DFT results

1. tetragonal Ag3 Cu2 V1 (No. 123): DFT-r2SCAN (remark: not the ground state; doubtful) ρλ along the c-axis 15.15 10⁻¹⁶ Ω m²